First-principles data

crystal  functional  remark  harmonic Allen-Feldman heat conductivity at 300 K [W m-1 K-1]  α(300 K) [mm²/s]
a-Hf0.65Ta0.35O2.17  r2SCAN+rVV10  a learned potential made the glass; this method failed its lab check; its conductivities tend to be low  0.817  0.328
a-S0.58As0.32Ge0.1  r2SCAN+rVV10  a learned potential made the glass; this method failed its lab check; its conductivities tend to be low  0.188  0.137
a-Se0.44Ga0.28Ge0.28  r2SCAN+rVV10  a learned potential made the glass; this method failed its lab check; its conductivities tend to be low  0.253  0.164
a-Ge0.32Se0.28Te0.28As0.12  r2SCAN+rVV10  a learned potential made the glass; this method failed its lab check; its conductivities tend to be low  0.143  0.111
a-Si-C (14 at.% C, balance Si, 2.503 g/cm3)  r2SCAN+rVV10  a learned potential made the glass; this method failed its lab check; its conductivities tend to be low  0.752  0.411
amorphous Si92Sr8 oxide  r2SCAN+rVV10  a learned potential made the glass; this method failed its lab check; its conductivities tend to be low  0.883  0.531
amorphous Nb59Ti18Ba13Si10 oxide  r2SCAN+rVV10  a learned potential made the glass; this method failed its lab check; its conductivities tend to be low  0.730  0.347
a-Ge0.36Te0.3As0.27P0.07  r2SCAN+rVV10  a learned potential made the glass; this method failed its lab check; its conductivities tend to be low  0.163  0.116
amorphous Sn67Zn26W7 oxide  r2SCAN+rVV10  a learned potential made the glass; this method failed its lab check; its conductivities tend to be low  0.750  0.307
a-Si0.86Ge0.14Ox  r2SCAN+rVV10  a learned potential made the glass; this method failed its lab check; its conductivities tend to be low  0.858  0.504
a-S0.58As0.21Ge0.21  r2SCAN+rVV10  a learned potential made the glass; this method failed its lab check; its conductivities tend to be low  0.200  0.145
a-Pb0.36Zr0.34Al0.3O1.49  r2SCAN+rVV10  a learned potential made the glass; this method failed its lab check; its conductivities tend to be low  0.643  0.303
a-Se0.7Te0.25P0.05  r2SCAN+rVV10  a learned potential made the glass; this method failed its lab check; its conductivities tend to be low  0.136  0.109
67.5ZrO2-32.5Bi2O3 glass (mol%)  r2SCAN+rVV10  a learned potential made the glass; this method failed its lab check; its conductivities tend to be low  0.654  0.303
a-Si0.78P0.22O2.11  r2SCAN+rVV10  a learned potential made the glass; this method failed its lab check; its conductivities tend to be low  0.890  0.523
a-La0.42Ta0.31Ge0.27O1.94  r2SCAN+rVV10  a learned potential made the glass; this method failed its lab check; its conductivities tend to be low  0.633  0.290
a-Zn0.52Al0.25Ge0.15In0.08O1.32  r2SCAN+rVV10  a learned potential made the glass; this method failed its lab check; its conductivities tend to be low  0.753  0.300
a-Ge0.46Te0.3Sb0.19As0.05  r2SCAN+rVV10  a learned potential made the glass; this method failed its lab check; its conductivities tend to be low  0.171  0.126
amorphous La45Al39Hf16 oxide  r2SCAN+rVV10  a learned potential made the glass; this method failed its lab check; its conductivities tend to be low  0.770  0.346
amorphous Nb65La18Bi12Si5 oxide  r2SCAN+rVV10  a learned potential made the glass; this method failed its lab check; its conductivities tend to be low  0.680  0.316
amorphous Sn48Ge20In16Zn16 oxide  r2SCAN+rVV10  a learned potential made the glass; this method failed its lab check; its conductivities tend to be low  0.773  0.311
a-Si0.69Zr0.24B0.07O1.97  r2SCAN+rVV10  a learned potential made the glass; the cells have voids; this method failed its lab check; its conductivities tend to be low  0.704  0.401
amorphous Al55Hf18La16Ti11 oxide  r2SCAN+rVV10  a learned potential made the glass; this method failed its lab check; its conductivities tend to be low  0.939  0.389
a-Ti0.64Hf0.14Nb0.13Si0.09O2.06  r2SCAN+rVV10  a learned potential made the glass; this method failed its lab check; its conductivities tend to be low  0.994  0.396
amorphous silicon aluminum oxynitride (Al/(Si+Al) = 0.38, N/(N+O) = 0.43)  r2SCAN+rVV10  a learned potential made the glass; this method failed its lab check; its conductivities tend to be low  1.27  0.594
a-Hf0.94Nb0.06O2.03  r2SCAN+rVV10  a learned potential made the glass; this method failed its lab check; its conductivities tend to be low  0.879  0.341
a-In0.47Sn0.31Si0.22O1.76  r2SCAN+rVV10  a learned potential made the glass; this method failed its lab check; its conductivities tend to be low  0.675  0.291
a-ZrHfOx (Zr:Hf = 61:39)  r2SCAN+rVV10  a learned potential made the glass; this method failed its lab check; its conductivities tend to be low  0.933  0.368
amorphous Ti51Si35Ta14 oxide  r2SCAN+rVV10  a learned potential made the glass; this method failed its lab check; its conductivities tend to be low  0.802  0.385
amorphous Ta74Ge17Ti9 oxide  r2SCAN+rVV10  a learned potential made the glass; this method failed its lab check; its conductivities tend to be low  0.659  0.303
amorphous silicon aluminum oxynitride (Al/(Si+Al) = 0.26, N/(N+O) = 0.37)  r2SCAN+rVV10  a learned potential made the glass; this method failed its lab check; its conductivities tend to be low  1.17  0.564
a-Si0.81La0.19O1.91  r2SCAN+rVV10  a learned potential made the glass; this method failed its lab check; its conductivities tend to be low  0.716  0.397